r²SCAN+rVV10 run on Hg₂AsI (No. 160) finished: DOS within ~0.2 eV of E_F = 0.064 states/eV per atom
r2SCAN run on PdNi (No. 129) finished: DOS within ~0.2 eV of E_F = 0.839 states/eV per atom, avg. Fermi velocity v_F = 3.728 10⁵ m/s, spin polarisation near the Fermi level = -57.17 %, maximum site-projected spin moment = 0.851 μB